First-principles data

| compound | symmetry | method | D(E) averaged from about 0.2 eV below to about 0.2 eV above E$_F$ [states/eV per atom] | spin polarization ratio near the Fermi energy [%] | largest local spin magnetic moment μ$_{spin}$ [μB] |
|---|---|---|---|---|---|
| FePt$_2$Ni$_4$ | No. 166 | LDA | 1.477 | -69.74 | 2.800 |